When CuAgGeS2Te in P1 is calculated with SG4, the energy of mixing from Ag2GeS2Te and Cu2GeS2Te in the Imm2 structure is -1.931 meV/atom.